NaTlCu₂Te₂ in P-3m1; r²SCAN; formation energy: -0.41 eV/atom
Ti₄PAsBiSb in P2/m, -3% biaxial strain parallel to (001); HISS+SOC; volume: 18.1 Å³/atom